Calculated properties

crystal  method  remark  activation barrier relative to the adsorbed reactant [eV]
Ru(PF2)2(PF3)(a) → Ru(PF2)(PF3)(a) + PF2(a) on the ruthenium (0001) surface  rev-vdW-DF2  this method missed its lab check; a ligand is bound by another atom than usual  0.84